Computed values

HSE06 ΔSCF on r2SCAN+rVV10 geometries run on monoclinic HfO₂(1̄11) hydroxylated to 2.3 bridged and 2.3 terminal OH groups/nm², Fe atom (in C4FeO4; bonded to 4 C, and to O of the surface) of the adsorbed product of the step Fe(CO)5 → Fe(CO)4* + CO, adsorbate coverage of 0.76 per nm² (remark: its lab check passed, but had no case like this; its calibration, in a metal, may not carry over; the product may have lower forms; less sure, as electrons probably drifted into a level that the hole pulls down; less sure for a transition metal in a compound) finished: EB(Fe 2p3/2) (adsorbate-free surface E_vac = 0, calibrated to one experimental line) = 714.74 eV